SrRh2As2 (P21/c), (001) slab, film 12.6 angstroms in thickness; hybrid DFT (HSE06); density of states within about 0.2 eV of the Fermi energy 0.230 states/eV per atom
SnPtO4 (C2/m), sheet, 1 layer; HSE06+D3; mean nearest-neighbour distance 2.027 Å; thickness between the outermost atoms 1.946 Å; lattice constant a 3.141 Å; unit-cell edge length b 5.425 Å
Co3Zn2Ge2, (0001) film, about 13 Å thick (on the ordered crystal's own axes), with Hg for the outermost Zn; DFT (PBEsol); density of states within about 0.2 eV of the Fermi energy 0.706 states/eV per atom
Cd4ZnSTe4 (Imm2), (100) slab, film 8.9 angstroms in thickness; DFT (r2SCAN) (remark: doubtful: the cells may differ in a second way, such as a distortion that only some of them made, so their differences needn't come from the stated change); calculated direct gap E_g,dir 1.723 eV
layered LiCrO2, nitrogen substituting for oxygen (N_O), 1 of 14 replaced; DFT (PBEsol) (remark: not the ground state); total spin moment per cell 20 Bohr magnetons; largest local magnetic moment (spin contribution) 2.273 Bohr magnetons
MnWN2 (P63/mmc), neutral N vacancy, 32-atom cell; DFT (PBEsol) (remark: doubtful); total spin moment per cell 18.75 Bohr magnetons
BaAuO2 (C2/m), (110) slab, film 8.8 angstroms in thickness; r2SCAN+D3(BJ)-ATM (remark: doubtful: it includes the strain energy of another functional's geometry); surface formation energy 1.4 J m⁻²
Rb2CdPb (Cmcm), neutral rubidium monovacancy (V_Rb), 32 atoms per supercell; DFT (r2SCAN) (remark: doubtful: the moment doesn't fit the electron count, so bands are partly filled on this k-mesh); total spin moment per cell 0.750 Bohr magnetons; largest local magnetic moment (spin contribution) 0.138 Bohr magnetons
LaYBiTe (R3m), (11-20) slab, film 6.7 angstroms in thickness; DFT-LDA; vacuum work function 3.6 eV
Hf2TaNbGe2 (Immm), (100) surface, 5.7 Å film; HSE03; calculated VBM–CBM gap 0.0 eV
Pt5Se8Te2 (P3m1), neutral antisite platinum on the tellurium sublattice (Pt_Te) (site 1 of 2), 45 atoms per supercell; rVV10; density of states within about 0.4 eV of the Fermi energy 0.311 states/eV per atom
Tl2Cr2PbO8 (R-3m), neutral antisite chromium on the thallium sublattice (Cr_Tl), 26 atoms per supercell; DFT (r2SCAN); mean outward displacement of first-shell atoms from the defect site 0.015 Å; maximum atomic displacement in the host lattice 0.613 Å
Ba3Sr4 (I4/mmm); DFT (r2SCAN); atomic volume 60 Å^3/atom
Sr3MoO6 (R-3), neutral interstitial strontium (Sr_i), 40 atoms per supercell; RS-DDH (remark: doubtful); calculated largest gap near E_F 2.487 eV
PbNb2V2O11 (R-3m); DFT (r2SCAN); atomic volume 15 Å^3/atom
LaAlTa2O8 (Cm), neutral tantalum monovacancy (V_Ta) (site 1 of 2), 24 atoms per supercell; DFT (PBEsol) (remark: doubtful); total spin moment per cell 1 Bohr magnetons